Computed values

Formula & Space group & System & Theory & Remark & Result \\
\hline
W3GaC2 & P63/mmc & biaxially strained by -0.8% in the (0001) plane & PBEsol & - & volume 12.1 Å³ per atom \\
Sr2VInAl2S8 & P-42m & - & B1WC & - & net moment 0.14 μB per atom \\
HfZrPtS6 & P3m1 & - & N12 & doubtful: it includes the strain energy of another functional's geometry & energy of formation -1.05 eV per atom \\
ScPt2Zn & P4/mmm & - & vdW-DF-cx & - & energy of formation -1.01 eV per atom \\